1. CdZnSeS (Pmc2_1): r²SCAN+rVV10 density 5.06 g/cm³, energy above competing phases 43 meV/atom, cohesive energy 3.00 eV/atom
2. Sc6FePd2 (P-62m): r2SCAN meta-GGA energy of formation -0.39 eV per atom
3. Ti4Tc4Si7 (I4/mmm), (312) slab: r2SCAN meta-GGA work function 4.43 eV
4. Li2PbW2TeO12 (P2/c), element: O, face: (0 1 0): r²SCAN+U energy of a vacancy of O in a face 0.10 eV
5. RhHg4 (Im-3m), (310) surface: r²SCAN+rVV10 work function 4.12 eV
6. CsCa4Nb5WO20 (P-1): r2SCAN meta-GGA net moment 0.00 μB per atom
7. Fe5ZnB2 (I4/mcm): r2SCAN meta-GGA energy of formation -0.09 eV per atom
8. alpha-MoO3 (Pnma): G0W0 with spin-orbit coupling computed band gap 3.75 eV [experiment: optical gap = 3.05 eV]